crystal	space group	method	result
KCeZnSe3	Cmcm	r²SCAN+rVV10	band center ε_3d − E_VBM of occupied Zn states -7.71 eV; occupation n_4p per Se atom 4.9; band center ε_4p − E_VBM of occupied Se states -2.93 eV
K2Na2Sn3S8	C2/c	r²SCAN+rVV10	band center ε_3p − E_VBM of occupied S states -1.50 eV